With GW (G0W0 from r2SCAN), we obtain for a Pd(Co) center in rubidium rhodium cobalt sulfide (Rb2RhCo2S4) (Fmmm) (substitution level 1/8) a calculated largest eigenvalue gap in the neighborhood of the Fermi level of 0.628 eV and a calculated E_gap (HOMO-LUMO) of 0.628 eV.
With DFT (r2SCAN), we obtain for the (100) surface plane of strontium zinc bismuth antimonide (SrZnBiSb) (I4/mmm) (9.0-Å-thick slab) a surface formation energy of 0.5 J m-2.
Calculations on a Mn(Pt) center in CoPt3 intermetallic (Pm-3m) (substitution level 1/24) with DFT (r2SCAN) yield a substitutional energy of -0.9 eV.
With r2SCAN+rVV10, we obtain for the (100) surface plane of indium manganese fluoride (InMnF3) (Ama2) (4.1-Å-thick slab) (remark: not the ground state) an EA of 2.7 eV.
With hybrid DFT (HSE06), we obtain for the (010) surface plane of lanthanum yttrium indium telluride (La2YIn3Te6) (C2/m) (20.0-Å-thick slab) an EA of 2.9 eV.
Calculations on Fe2CoB2 (P4/mbm) with PBEsol+SOC yield a DOS within ~0.2 eV of E_F of 0.925 states/eV per atom, a largest local spin magnetic moment μ_spin of 1.611 Bohr magnetons and a largest orbital moment magnitude on any atom of 0.033 Bohr magnetons.
Calculations on the (11-20) surface plane of vanadium cobalt nickel silicide (V2CoNi2Si4) (P3m1) (5.6-Å-thick slab) with DFT (r2SCAN) (remark: doubtful) yield a work function φ of 4.4 eV.
With N12-SX, we obtain for a two-dimensional crystal of AuPS2 (remark: doubtful) an EA of 3.5 eV.
With hybrid DFT (HSE06), we obtain for the (110) surface plane of Mn2RuSn intermetallic (F-43m) (4.3-Å-thick slab) (remark: doubtful: it includes the strain energy of another functional's geometry) a surface formation energy of 1.0 J m-2.
Calculations on the (100) surface plane of yttrium scandium aluminum nitride (Y2Sc2AlN5) (C2/m) (14.1-Å-thick slab) with TASK yield an IP of 1.8 eV.
Calculations on a neutral Cu-on-Co antisite in IrCoCu2Al6 (P3m1) (40-atom cell, from the pure elements) with r2SCAN+rVV10 (remark: doubtful: it includes the strain energy of another functional's geometry) yield an E_form of 0.4 eV.
Calculations on titanium platinum nickel silicide (Ti6PtNiSi8) (Pm) with hybrid DFT (HSE06) yield a DOS within ~0.4 eV of E_F of 0.427 states/eV per atom.
Calculations on the Ag3PSe4 (100) surface (Pmn21) (3.9-Å-thick slab) with DFT-LDA (remark: doubtful: it includes the strain energy of another functional's geometry) yield a surface formation energy of 0.6 J m-2.
Calculations on a neutral Sc vacancy (site 2 of 4) in YScN2 (Pmm2) (32-atom cell, from the pure elements) with DFT-LDA (remark: doubtful: it includes the strain energy of another functional's geometry) yield an E_form of 9.4 eV.
With hybrid DFT (HSE06), we obtain for an As(Si) center (6-fold site) in titanium tantalum silicide (TiTaSi) (P31m) (substitution level 1/9) a substitutional energy of 0.0 eV.
Calculations on Sb substituting for Zr in Zr2Si (I4/mcm) (1 in 16) with AM05 (remark: doubtful: it includes the strain energy of another functional's geometry) yield a substitutional energy of 1.2 eV.
With HSEsol, we obtain for the (100) surface plane of IrRhCo2 intermetallic (I-4m2) (5.4-Å-thick slab) a calculated bandgap energy of 0.0 eV.
Calculations on the (001) surface plane of MgSc6Ir5 intermetallic (Immm) (20.6-Å-thick slab) with r2SCAN+SOC yield a work function φ of 3.7 eV.
With DFT (PBEsol), we obtain for the ordered Cd0.2Hg0.4Zn0.4Se (100) surface (I-4m2) (8.3-Å-thick slab) an IP of 5.4 eV.
With DFT (r2SCAN), we obtain for an Y(La) center in LaCu4In intermetallic (F-43m) (x_Y = 12.5%) an a-axis lattice constant of 7.340 Å, an average bond length at the dopant site (16 nearest neighbors) of 3.027 Å and a relative variation of the volume per atom of -0.910 %.
Calculations on Ca3MgTi4O12 (Pm) with rigid-ion Morse (force field) (remark: doubtful: the cell and its end members may not have kept one structure) yield a formation energy referenced to the Pnma phases of CaTiO3 and MgTiO3 of 17.56 meV atom⁻¹.
With DFT (PBEsol), we obtain for the (100) surface of Fe8Pt (I4/mmm) (4.3 Å film) a surface formation energy of 2.8 J m-2.
With DFT-LDA, we obtain for the (110) surface plane of Ca2YZn3 intermetallic (P4/mmm) (10.1-Å-thick slab) a DOS within ~0.2 eV of E_F of 0.793 states/eV per atom.
Calculations on an Ag(Al) center in rhombohedral AlBiO3 (substitution level 1/8) with hybrid DFT (HSE06) yield a calculated largest eigenvalue gap in the neighborhood of the Fermi level of 2.027 eV, a calculated E_gap (HOMO-LUMO) of 2.024 eV, a total spin magnetic moment of the cell of 2 Bohr magnetons and a largest local spin magnetic moment μ_spin of 0.873 Bohr magnetons.